First-principles data

tantalum diboride (P6/mmm, #191), interstitial Ni (Ni_i) | PBEsol on r²SCAN geometries (remark: not checked against measurements; it pushes an atom of B off its site) | Ni defect formation energy (reference: elemental bulk Ni) 4.31 eV